Calculated properties

compound & symmetry & case & method & remark & energy relative to the P-3m1 order with 12% unlike pairs [meV/atom] \\
\hline
In2PAs & P-3m1 & P-3m1 order with 25% unlike pairs & SCAN & doubtful: it includes the strain energy of another functional's geometry & -1.020 \\
TiNbC & P3m1 & P3m1 order with 25% unlike pairs & vdW-DF-cx & doubtful: it includes the strain energy of another functional's geometry & 7.106 \\